crystal, space group, method, result
LaCe3O4Br4, No. 38, r²SCAN+rVV10, volume magnetization μ_0M 0.14 T
LaTeO4F, No. 12, r²SCAN shifted to the HSE06 gap, refractive index extrapolated to infinite wavelength 1.70; high-frequency dielectric constant 2.90; refractive index at a wavelength of 589 nm 1.73; long-wavelength birefringence 0.073; Δn(589 nm) 0.079; Abbe number 37